When Zr4Cr2Ge5 (space group Ibam) is calculated with r2SCAN, the Cr–Ge nearest-neighbor distance is 2.57 Å, the Zr–Ge nearest-neighbor distance is 2.66 Å and the Ge–Ge nearest-neighbor distance is 2.70 Å.

When barium gallium antimonide (Ba2GaSb2) (space group C2/m, no. 12) is calculated with r²SCAN+rVV10, the E_f is -0.96 eV atom⁻¹.

We ran r²SCAN + spin-orbit coupling on SrPb2CdF8 (space group Pmmm) and found that its spin splitting ΔEVB is 0.00 meV, its spin-splitting parameter α of the valence band is 0.00 eV Å, its energy separation of the spin-split conduction bands is 0.00 meV and its conduction-band spin-splitting coefficient α is 0.00 eV Å.

When C10H13NO2S (space group P-1, no. 2) is calculated with r²SCAN+rVV10 shifted to the HSE06 gap, the threshold energy for direct absorption of 1 per micrometer is 5.06 eV, the calculated absorption onset energy minus bandgap is 0.09 eV, the threshold energy for direct absorption of 10 per micrometer is 5.12 eV, the coefficient of direct absorption for 589 nm light is 0.00 per μm and the η_max of an ideal 0.5 μm thick solar cell (direct transitions only) is 0.0 %.

When vacancy-ordered double perovskite rubidium hexabromostannate (space group Fm-3m, no. 225) is calculated with r²SCAN+rVV10, the electron effective mass mn* (density of states) is 0.34 m_0, the effective DOS Nc (T = 300 K) is 4.9e+18 cm^-3, the gap to the next-higher conduction band is 3.70 eV, the mh* is 1.5 m_0, the hole density-of-states effective mass is 5.9 m_0 and the effective density of states for holes at T = 300 K is 3.6e+20 cm^-3.

When palladium copper telluride (Pd5Cu2Te) (space group I4/mmm, no. 139) is calculated with r2SCAN, the Pd–Cu nearest-neighbor distance is 2.73 Å, the Pd–Pd nearest-neighbor distance is 2.73 Å and the Pd–Te nearest-neighbor distance is 2.73 Å.

We ran r2SCAN on Y2Ir3ZnGa4 (space group P-4m2) and found that its ρ × λ (worst axis) is 42.3 ×10⁻¹⁶ Ω m².

When AgBSe2 (space group Cm, no. 8) is calculated with r²SCAN+rVV10 shifted to the HSE06 gap, the calculated absorption onset energy minus bandgap is 0.01 eV, the threshold energy for direct absorption of 10 per micrometer is 3.03 eV, the coefficient of direct absorption for 589 nm light is 4.3 per μm and the η_max of an ideal 0.5 μm thick solar cell (direct transitions only) is 24.9 %.

When the Co-Ni-Pt compound CoNi2Pt (space group P4/mmm, no. 123) is calculated with r2SCAN, the calculated band gap Eg is 0.00 eV.

When CsSn5Cl11 (space group C2/m) is calculated with r²SCAN+rVV10, the E_f is -1.31 eV atom⁻¹.

When the La-Co-Ga compound La2Co3Ga (space group Fmmm, no. 69) is calculated with r2SCAN, the atomic volume is 20.7 Å³/atom.

We ran r2SCAN on Ti10Ga6C (space group P-31m) and found that its Drude plasma frequency is 1.79 eV, its Fermi-surface rms average of vF is 1.62 ×10⁵ m/s, its figure of merit ρ0λ is 28.5 ×10⁻¹⁶ Ω m², its minimum plasma energy ħω_p is 1.59 eV, its largest intraband plasma frequency is 2.12 eV and its best-axis ρλ is 19.6 ×10⁻¹⁶ Ω m².

We ran r²SCAN+U on Cu2Mg(PO4)2 (space group P1, no. 1) and found that its electric field gradient Vzz at Mg is 1.58 ×10²¹ V/m², its EFG asymmetry parameter η at the Mg site is 0.89, its absolute value of the nuclear quadrupole coupling constant of magnesium is 7.61 MHz and its highest zero-field quadrupole resonance frequency of the Mg nuclei is 2.05 MHz.

When K2OsBr6 (potassium hexabromoosmate) (space group C2/m, no. 12) is calculated with r²SCAN+rVV10, the Os–Br nearest-neighbor distance is 2.46 Å and the K–Br nearest-neighbor distance is 3.34 Å.

When Au(H5O2)(NO3)4·H2O (space group C2/c, no. 15) is calculated with r²SCAN+rVV10, the H–O nearest-neighbor distance is 0.97 Å, the N–O nearest-neighbor distance is 1.21 Å and the Au–O nearest-neighbor distance is 2.01 Å.

When BiMn(BO3)2 (space group P-1, no. 2) is calculated with r²SCAN+U, the atomic volume is 10.9 Å³/atom.